Simulation summary

Formula; Symmetry; System; Functional; Remark; Quadrupole coupling eQVzz/h of ¹⁷O [MHz]; Net spin on the atom (in its Voronoi cell) [electrons]
hafnium oxide (HfO₂); Pca2₁, no. 29; Mg_Hf-La_Hf associate, charge 0, spin 1/2, about C1 symmetry, nucleus: O with 3 Hf at 2.05 to 2.24 Å, 2.48 Å from the atom with the most spin; r²SCAN on HSE06 geometries; the electron may be partly the host's own; 2.09; 0.139